Simulation summary

With DFT-PBEsol, we obtain for a (001)-oriented Cs2PuO2Cl4 surface (C2/m) (film 5.9 angstroms in thickness) (remark: doubtful: the run may have ended in a false, metastable or unconverged electronic or spin state) a largest on-site spin moment of 1.668 μB.
Calculations on Hf3Zr3C2P2 (Cm) with HSEsol yield a DOS within ~0.4 eV of EF of 0.314 states/eV per atom.
Calculations on the (101) surface of Ca3W2N6 (I4/mmm) (7.6 Å film) with r²SCAN+SOC yield a computed direct gap Eg,dir of 1.222 eV.
Calculations on FeCo9 (P-6m2) with hybrid DFT (HSE06) yield an E_form of -0.04 eV per atom.
Calculations on Sb2Ga2O4SeS (I4mm) with DFT-PBEsol yield an electron effective mass of 0.29 m0.
With DFT (r2SCAN), we obtain for a (0001)-oriented Nb3W surface (R-3m) (film 5.6 angstroms in thickness) a ⟨dNN⟩ of 2.625 angstrom, a height difference between the highest and lowest nuclei in the film of 4.221 angstrom and a shortest interatomic contact of 2.444 angstrom.
With hybrid DFT (HSE06), we obtain for a (100)-oriented Ru3Al2B2 surface (Cmmm) (film 7.6 angstroms in thickness) (remark: doubtful: it includes the strain energy of another functional's geometry) a γ_surf of 2.88 J m-2.
With rev-vdW-DF2, we obtain for a (110)-oriented Heusler ZrNi2Ga surface (Fm-3m) (film 8.5 angstroms in thickness) a DOS within ~0.2 eV of EF of 0.625 states/eV per atom.
Calculations on C substituting for O in Nb6O (C2/m) (1 in 4) with DFT-PBEsol yield a DOS within ~0.4 eV of EF of 0.749 states/eV per atom.
With hybrid DFT (HSE06), we obtain for a neutral N vacancy (site 1 of 2) in Zr3W3N4 (C2) (30-atom cell) a DOS within ~0.4 eV of EF of 0.314 states/eV per atom.
With DFT-PBEsol, we obtain for Nb14WZn (P4/mmm) a DOS within ~0.4 eV of EF of 1.046 states/eV per atom.
With DFT (r2SCAN), we obtain for Br_O in Ba2ScIrO6 (Fm-3m) (1 of 18 replaced) a substitution energy of 3.77 eV.
With hybrid DFT (HSE06), we obtain for NiSi2 (Fm-3m) a computed band gap of 0.00 eV.
Calculations on neutral V_Y in YMnCo4 (F-43m) (supercell of 24 atoms) with DFT-PBEsol (remark: doubtful) yield a total spin magnetic moment of the cell of 38.88 μB.
With DFT-PBEsol, we obtain for the (11-20) surface of FePt2Ni2 (R3m) (6.6 Å film) a γ_surf of 2.36 J m-2.
With DFT-PBEsol, we obtain for a (100) film of HfNbAg (about 8 Å thick, with Au for the outermost Ag) a ⟨dNN⟩ of 2.768 angstrom, an out-of-plane distance between the outermost atoms of 6.712 angstrom and a distance from a substituent to the closest unsubstituted atom of the slab of 2.757 angstrom.
Calculations on Ga6Al2P4Sb3As (Cm) with DFT-PBEsol yield a volume of 23.4 Å3/atom.
Calculations on a neutral Ga-on-Ag antisite in Mg6Ag2Ga (P-3m1) (36-atom cell) with r²SCAN+SOC yield a DOS within ~0.4 eV of EF of 0.290 states/eV per atom.
Calculations on a (100)-oriented La2Pd2Cu surface (Immm) (film 9.1 angstroms in thickness) with DFT-PBEsol yield a γ_surf of 1.20 J m-2.
Calculations on a neutral Ti-on-Sb antisite in Ti5TaSb2 (P-4m2) (32-atom cell) with DFT (r2SCAN) yield a mean outward relaxation of the nearest neighbours around the defect of -0.067 angstrom and a max. displacement of host atoms of 0.087 angstrom.
With WC, we obtain for the (100) surface of BaMgSnAs2 (Cmc21) (4.5 Å film) (remark: doubtful: it includes the strain energy of another functional's geometry) a γ_surf of 0.57 J m-2.
Calculations on a (110)-oriented YAg2Al surface (Fm-3m) (film 11.9 angstroms in thickness) with LDA (VWN) (remark: doubtful: it includes the strain energy of another functional's geometry) yield a γ_surf of 1.35 J m-2.
With hybrid DFT (HSE06), we obtain for Ga substituting for Sn in TlSnCl3 (P-1) (1 in 6) (remark: doubtful) a computed largest energy gap near the Fermi level of 1.378 eV.
With DFT (r2SCAN), we obtain for HfNbTa2C4 (P-1) a cell length a of 3.185 angstrom, a lattice parameter b of 5.524 angstrom, a length of lattice vector c of 5.519 angstrom, a theoretical density of 12.36 g/cm3, a ⟨dNN⟩ of 2.235 angstrom and a mean separation ⟨d⟩ between tantalum and its 6 closest neighbors of 2.233 angstrom.